Simulation summary

HSE06 predicts that Na3HfNbSi3O12 (space group Cc) has a theoretical E_g^dir of 4.75 eV.
r2SCAN gives the (102) surface of RhCu2Al7 (space group P4/mnc) a WF of 4.27 eV.
isotropic Eliashberg theory in r2SCAN predicts that Y2MgNi2 (space group P4/mbm) (spin-orbit: if heavy) has a T_c from the isotropic Eliashberg equations using r2SCAN with any SOC correction applied of 0.4 K.
HSE06 gives Rb2TiTeO6 (space group R3) a theoretical E_g^dir of 3.95 eV.
r2SCAN predicts that the (012) facet of SrAl2SiO3N2 (space group P212121) has an E_surf of 1.73 J m⁻².
Boltzmann transport with scattering in proportion to the density of states (r2SCAN's bands fitted to HSE06's, with spin-orbit coupling) predicts that cinnabar (HgS) (space group P3221) (temperature: 600, bands: hse06, doping: 20) has a Seebeck coefficient at 600 K and an electron concentration of 10²⁰ cm⁻³ with a scattering rate proportional to the density of states of -82 μV K⁻¹ and a thermopower at p = 10²⁰ cm⁻³ and T = 600 K with a scattering rate proportional to the density of states of 268 μV K⁻¹.
r2SCAN+rVV10 predicts that the (001) facet of RbLiZnO2 (space group I-4m2) has an E_surf of 0.60 J m⁻².
Boltzmann equation in r2SCAN+U, with Hg's mass set to 65.4 predicts that Mg6HgMnO8 (space group P4/mmm) (temperature: 300, grain: 20, mass of: Hg, mass: 65.4) has a mean phonon Γ/ω at 300 K (r2SCAN+U BTE, atomic mass of one species altered) of 5.04 %, a relative contribution of four-phonon processes to the scattering of heat-carrying modes at 300 K, from the r²SCAN+U Boltzmann transport equation with the atomic mass of one element modified of 12.9 % and a κ-weighted median phonon MFP at 300 K with mass substitution on one element (Boltzmann transport, r2SCAN with Hubbard U) of 10.3 nm.